r2SCAN meta-GGA run on trigonal ScGaAlN₃ (No. 156), biaxial ε_∥ = -1.5%, (0001) plane finished: E_strained − E_unstrained = 8.628 meV/atom, half-trace of the in-plane stress tensor (compression negative) = -9.486 GPa
PET-MAD-S 1.6 (machine-learned potential) run on MgLuAlO4 (Imma), +2% uniaxial strain along [010], other dimensions held finished: E_strained − E_unstrained = 3.478 meV/atom, tension-positive uniaxial stress = 4.806 GPa
PET-OMat-S (machine-learned potential) run on orthorhombic WMoIrCo (No. 47), biaxial ε_∥ = -1.2%, (001) plane finished: E_strained − E_unstrained = 5.898 meV/atom, half-trace of the in-plane stress tensor (compression negative) = -5.690 GPa
r2SCAN meta-GGA run on monoclinic Zr₂TaNbO₈F₂ (No. 3), biaxial ε_∥ = +1.5%, (001) plane finished: E_strained − E_unstrained = 5.789 meV/atom, half-trace of the in-plane stress tensor (compression negative) = 4.528 GPa
PET-OMat-S (machine-learned potential) run on monoclinic Cu₂HgSiSTe₂Se (No. 8), applied [001]–[010] shear of +1.2% finished: E_strained − E_unstrained = 0.249 meV/atom, shearing stress = 0.272 GPa
r2SCAN+SOC run on monoclinic Ag₂BiAsO₆ (No. 5), [100] axis strained uniaxially by +1.2% finished: E_strained − E_unstrained = 0.846 meV/atom, tension-positive uniaxial stress = 1.647 GPa
DFT (PBEsol) run on LiNbO3-type zinc metastannate (No. 161), under uniaxial strain of +4.5% in the [1-100] direction, other dimensions fixed finished: E_strained − E_unstrained = 20.52 meV/atom, tension-positive uniaxial stress = 12.36 GPa
HSE06 hybrid DFT run on orthorhombic CaPd₂AsP₃ (No. 44), (001) plane strained biaxially by +2.4%, remaining dimensions unchanged finished: E_strained − E_unstrained = 14.37 meV/atom, half-trace of the in-plane stress tensor (compression negative) = 4.668 GPa
GFN1-xTB (tight binding) run on h-boron nitride, [1-100] axis strained uniaxially by +1.5% finished: E_strained − E_unstrained = 4.903 meV/atom, tension-positive uniaxial stress = 11.17 GPa
CHGNet 0.3.0+D3(BJ) (machine-learned potential) run on monoclinic lithium fluorosulfonate (No. 12), biaxial ε_∥ = +1.5%, (001) plane finished: E_strained − E_unstrained = 0.798 meV/atom, half-trace of the in-plane stress tensor (compression negative) = 0.713 GPa
MACE-MPA-0 (machine-learned potential) run on BeCdO2 (I-42d), -2% uniaxial strain along [100] finished: E_strained − E_unstrained = 1.695 meV/atom, tension-positive uniaxial stress = -2.452 GPa
r2SCAN meta-GGA run on rhombohedral Lu₂BiSbO₆ (No. 146), biaxial ε_∥ = -0.5%, (0001) plane finished: E_strained − E_unstrained = 0.250 meV/atom, half-trace of the in-plane stress tensor (compression negative) = -0.626 GPa
DFT (PBEsol) run on trigonal Tl₂ZrF₆ (No. 164), (0001) plane strained biaxially by +3%, remaining dimensions unchanged finished: E_strained − E_unstrained = 5.179 meV/atom, half-trace of the in-plane stress tensor (compression negative) = 1.408 GPa
PET-MAD-S 1.6 (machine-learned potential) run on trigonal CdSn₂Se₂Te (No. 156), biaxial ε_∥ = +3%, (0001) plane finished: E_strained − E_unstrained = 11.05 meV/atom, half-trace of the in-plane stress tensor (compression negative) = 2.107 GPa
DFT-LDA run on rhombohedral tellurium disulfide (No. 166), biaxial ε_∥ = -2%, (0001) plane finished: E_strained − E_unstrained = 6.925 meV/atom, half-trace of the in-plane stress tensor (compression negative) = -2.438 GPa
r2SCAN meta-GGA run on rhombohedral ScGaN₂ (No. 166), [11-20] axis strained uniaxially by +1.6% finished: E_strained − E_unstrained = 2.267 meV/atom, tension-positive uniaxial stress = 4.404 GPa
SOGGA run on tetragonal CaMgZn₂Al (No. 119), biaxial ε_∥ = -1.5%, (001) plane (remark: doubtful) finished: E_strained − E_unstrained = 2.727 meV/atom
r2SCAN+D4 run on tetragonal Ba₂Lu₂O₅ (No. 123), biaxial ε_∥ = +3%, (001) plane finished: E_strained − E_unstrained = 22.97 meV/atom, half-trace of the in-plane stress tensor (compression negative) = 7.008 GPa
MACE-MPA-0 (machine-learned potential) run on Mg3HgS4 (P-43m), +3% biaxial strain in the (110) plane, other dimensions held finished: E_strained − E_unstrained = 15.84 meV/atom, half-trace of the in-plane stress tensor (compression negative) = 3.294 GPa
DFT (PBEsol) run on rhombohedral RaSrBr₄ (No. 166), biaxial ε_∥ = +2%, (0001) plane finished: E_strained − E_unstrained = 2.870 meV/atom, half-trace of the in-plane stress tensor (compression negative) = 0.637 GPa
r2SCAN+rVV10+SOC run on Sn2S3Te (P-3m1), +0.5% biaxial strain in the (0001) plane finished: E_strained − E_unstrained = 0.521 meV/atom, half-trace of the in-plane stress tensor (compression negative) = 0.650 GPa
vdW-DF2 run on W2S3Te (P3m1), +1% uniaxial strain along [11-20] finished: E_strained − E_unstrained = 1.097 meV/atom, tension-positive uniaxial stress = 1.495 GPa
MEAM (force field) run on MoPt2-type VNi₂, [001] axis strained uniaxially by +2% (remark: doubtful: it relaxed to a cell whose proportions differ from the given one's by over 8%) finished: E_strained − E_unstrained = 3.644 meV/atom, tension-positive uniaxial stress = 4.772 GPa
PET-MAD-S 1.6 (machine-learned potential) run on CuBC4N4 (P-43m), -0.8% biaxial strain in the (001) plane finished: E_strained − E_unstrained = 0.047 meV/atom, half-trace of the in-plane stress tensor (compression negative) = -0.074 GPa